{"formula": "the transition state for diffusion of C into the Al-terminated θ-CuAl2(001) surface", "case": "1.4 C atoms/nm², between its most stable site on the surface and that up to 2.15 Å deep", "xc": "rev-vdW-DF2", "remark": "the highest saddle may be that of a move along the surface", "largest displacement of a host atom [Å]": 0.53, "strain energy of the host lattice [eV]": 0.36}
{"formula": "subsurface interstitial F under the Ni/Si-terminated NiSi(010) surface", "case": "axes b < a < c, the most weakly bound atom of an adsorbed layer of 5.2 F atoms/nm² (3 per cell), with the others left on the surface, most stable site 2.15 to 4.3 Å deep", "xc": "rev-vdW-DF2", "largest displacement of a host atom (in the cell, from all its F atoms together) [Å]": 1.06, "strain energy of the host lattice (in the cell, from all its F atoms together) [eV]": 3.20}
{"formula": "subsurface interstitial S under the Si-terminated C49-TiSi2(021) surface", "case": "axes a < c < b, 1.2 S atoms/nm², most stable site 2.37 to 4.73 Å deep", "xc": "rev-vdW-DF2", "remark": "the real surface would probably be partly covered by its own adatoms; metastable, as a structure with a displaced host atom lies over 1 eV lower", "largest displacement of a host atom [Å]": 1.04, "strain energy of the host lattice [eV]": 4.06}
{"formula": "barrier-top configuration for B diffusion into ferromagnetic Ni(111)", "case": "B areal density 2.1 × 10¹⁴ cm⁻², lowest-energy subsurface site no deeper than 2.15 Å ↔ lowest-energy site at 2.15–4.3 Å depth", "xc": "rev-vdW-DF2", "largest displacement of a host atom [Å]": 1.56, "strain energy of the host lattice [eV]": 2.65}
{"formula": "atomic F on the N-terminated ε-TaN(10-11) surface", "case": "most favorable site of the most weakly adsorbed atom at a surface coverage of 4.8 F atoms per nm² (4 per supercell), the rest left on the surface", "xc": "rev-vdW-DF2", "largest displacement of a host atom (in the cell, from all its F atoms together) [Å]": 0.22, "strain energy of the host lattice (in the cell, from all its F atoms together) [eV]": 1.03}